NbMo₃Se₄Te₄ [P3m1], substitutional Cr on the Mo site (Cr_Mo) (next to 6 Se), 1 in 9 | r²SCAN+rVV10 (remark: doubtful: the cells may be in different spin or electronic states, so their differences needn't come from the stated change) | D(E) averaged from about 0.4 eV below to about 0.4 eV above E_F: 0.262 states/eV per atom | DOS spin polarization near E_F: -8.62 % | total magnetic moment per cell: 2.503 μ_B